Si(111) fully capped with H on top Si sites, 7.8 nm⁻² of which have been exchanged for F, one impact of a neutral 50 eV Ar atom, θ$_{i}$ = 0°, b = 1.72 Å from F at +1.6 Å and 1.72 Å from Si at 0 Å relative to the top, T$_{slab}$ = 0 K, depth positive below the host's top atom and negative above by r2SCAN molecular dynamics (remark: one trajectory, not a mean) => kinetic energy (KE) of the substrate atoms at a simulation time of 27.7 fs 8.18 eV, kinetic energy (KE) of the substrate atoms at a simulation time of 28.7 fs 12.70 eV, kinetic energy (KE) of the substrate atoms at a simulation time of 115.2 fs 10.03 eV, kinetic energy (KE) of the substrate atoms at a simulation time of 212.3 fs 9.74 eV, kinetic energy (KE) of the substrate atoms at a simulation time of 338.3 fs 8.03 eV, kinetic energy (KE) of the substrate atoms at a simulation time of 506.3 fs 6.46 eV
chlorine-terminated germanium (100) in the 2×1 reconstruction (one Cl at each end of every dimer), one impact of a neutral 25 eV Ar atom, θ$_{i}$ = 0°, b = 0.90 Å from Cl at +2.0 Å and 0.65 Å from Ge at 0 Å relative to the top, T$_{slab}$ = 0 K, depth positive below the host's top atom and negative above by r2SCAN molecular dynamics (remark: one trajectory, not a mean) => kinetic energy (KE) of the substrate atoms at a simulation time of 221.8 fs 8.36 eV, kinetic energy (KE) of the substrate atoms at a simulation time of 515.8 fs 6.86 eV
a-Al$_{2}$O$_{3}$ with F (reconstructed), one impact of a neutral 50 eV Ar atom, θ$_{i}$ = 0°, aim point 0.1 Å off the centre of the largest gap between the top atoms, impact parameters 0.39 Å to Al (1.4 Å below the top) and 1.55 Å to O (0.9 Å below the top), T = 0 K, depth zero at the host's topmost atom and positive inward by r2SCAN molecular dynamics (remark: one trajectory, not a mean; a learned potential made the glass) => kinetic energy (KE) of the substrate atoms at a simulation time of 0.8 fs 0.00 eV, kinetic energy (KE) of the substrate atoms at a simulation time of 5 fs 0.00 eV, kinetic energy (KE) of the substrate atoms at a simulation time of 9.2 fs 0.00 eV, kinetic energy (KE) of the substrate atoms at a simulation time of 13.4 fs 0.09 eV, kinetic energy (KE) of the substrate atoms at a simulation time of 18.6 fs 5.87 eV, kinetic energy (KE) of the substrate atoms at a simulation time of 19.6 fs 10.80 eV
bare W(110) plus 14.2 F/nm², one impact of a neutral 25 eV Ar atom, θ = 0°, aim point 0.1 Å from the topmost W atom, impact parameters 1.27 Å to F at 1.6 Å above the top and 1.48 Å to F at 1.6 Å above the top, T = 0 K, depth positive below the host's topmost atom and negative above by r2SCAN molecular dynamics (remark: one trajectory, not a mean) => kinetic energy (KE) of the substrate atoms at a simulation time of 1.2 fs 0.00 eV, kinetic energy (KE) of the substrate atoms at a simulation time of 7.1 fs 0.00 eV, kinetic energy (KE) of the substrate atoms at a simulation time of 13 fs 0.05 eV, kinetic energy (KE) of the substrate atoms at a simulation time of 20.4 fs 1.99 eV, kinetic energy (KE) of the substrate atoms at a simulation time of 31.1 fs 4.83 eV, kinetic energy (KE) of the substrate atoms at a simulation time of 35.6 fs 10.23 eV
clean MgO(100) surface, one impact of a neutral 25 eV Ar atom, θ$_{in}$ = 0°, aimed 0.1 Å from the topmost atom, here O, along a line 0.09 Å from O in the top level and 0.10 Å from Mg 2.1 Å below the top level, surface at 0 K, depth below the host's top atom, negative if above by r2SCAN molecular dynamics (remark: the total energy wasn't well conserved; one trajectory, not a mean) => kinetic energy (KE) of the substrate atoms at a simulation time of 188.4 fs 8.08 eV
clean Cu(111) surface, one impact of a neutral 25 eV Xe atom, incidence: normal, aim offset: 0.1 Å from the highest Cu, impact parameters: 0.10 Å (Cu, top) and 1.36 Å (Cu, 2.1 Å below top), slab: 0 K, depth origin: highest host atom (negative = above) by r2SCAN molecular dynamics (remark: one trajectory, not a mean) => kinetic energy (KE) of the substrate atoms at a simulation time of 579.8 fs 2.75 eV
Mo(110), with half a layer of O in threefold hollows (2×1), one impact of a neutral 50 eV Ar atom, incident at 55° from the normal, on a line that passes 1.28 Å from O 1.1 Å above the top and 1.56 Å from Mo at the top, slab at 0 K, depths below the host's highest atom, negative above it by r2SCAN molecular dynamics (remark: one trajectory, not a mean) => kinetic energy (KE) of the substrate atoms at a simulation time of 0.8 fs 0.00 eV, kinetic energy (KE) of the substrate atoms at a simulation time of 5 fs 0.00 eV, kinetic energy (KE) of the substrate atoms at a simulation time of 9.2 fs 0.00 eV, kinetic energy (KE) of the substrate atoms at a simulation time of 13.4 fs 0.08 eV, kinetic energy (KE) of the substrate atoms at a simulation time of 17.7 fs 0.97 eV, kinetic energy (KE) of the substrate atoms at a simulation time of 22.1 fs 3.56 eV
amorphous InGaZnO$_{4}$ with no surface termination, one impact of a neutral 5 eV Cl atom, θ$_{i}$ = 0°, aimed at a spot 0.1 Å from the highest-lying In atom, trajectory line 1.69 Å from O lying at the top and 0.10 Å from In lying 1.2 Å below the top, T = 0 K, depth counted down from the host's highest atom, negative above it by r2SCAN molecular dynamics (remark: one trajectory, not a mean; a learned potential made the glass) => kinetic energy (KE) of the substrate atoms at a simulation time of 91.3 fs 1.64 eV, kinetic energy (KE) of the substrate atoms at a simulation time of 130.3 fs 1.27 eV, kinetic energy (KE) of the substrate atoms at a simulation time of 171.7 fs 2.35 eV, kinetic energy (KE) of the substrate atoms at a simulation time of 212.1 fs 1.51 eV
hydroxylated monoclinic HfO2(-111), with 2.3 terminal OH, 2.3 bridging OH and 2.3 H2O per nm², one impact of a neutral 50 eV Ar atom, incident along the normal, aimed at a point 0.1 Å from the highest Hf atom, on a line that passes 1.78 Å from O 1.0 Å below the top and 0.10 Å from Hf 2.1 Å below the top, slab at 0 K, depths below the host's highest atom, negative above it by r2SCAN molecular dynamics (remark: the pseudopotentials make the closest collision's repulsion too high; the total energy wasn't well conserved; one trajectory, not a mean) => kinetic energy (KE) of the substrate atoms at a simulation time of 419.8 fs 8.75 eV